Computed values

## famatinite In0.25Ga0.75As
r2SCAN+rVV10 results
E_form: -0.4 eV per atom

## Be3B2O3N2 (R3m, No. 160)
r2SCAN meta-GGA results
computed band gap Eg: 6.0 eV

## CuHg6Zn8CmSe8S8 (Cm, No. 8)
r2SCAN+rVV10 results
remark: the magnetic order is undecided
maximum local magnetic moment: 6.63 μB
μ0M: 0.11 T
ferromagnetic stabilization energy relative to the lowest competing magnetic order: 0.0 meV per magnetic atom

## BaAl2C2 (I4/mcm, No. 140)
HSE06 hybrid DFT results
computed minimum direct band gap: 1.51 eV
computed band-gap energy (incl. SOC): 1.35 eV